Task: estimate the HSE result for the (001) facet of tetragonal Zr2Ge in P4/nmm, No. 129 (7.7 Å film) (remark: doubtful: it includes the strain energy of another functional's geometry).
Answer: surface formation energy 1.85 J/m^2

Task: estimate the HSE result for the (101) facet of tetragonal Al4Cr2Zr in I4/mmm, No. 139 (11.8 Å film) (remark: doubtful: it includes the strain energy of another functional's geometry).
Answer: surface formation energy 1.79 J/m^2

Task: estimate the HSE result for the (100) facet of orthorhombic Ga4InSb5 in Imm2, No. 44 (8.8 Å film).
Answer: surface formation energy 0.49 J/m^2

Q: What does WC give for the (010) facet of monoclinic SnMg3SrN4 in Cm, No. 8 (6.9 Å film) (remark: doubtful: it includes the strain energy of another functional's geometry)?
A: The surface formation energy is 1.57 J/m^2.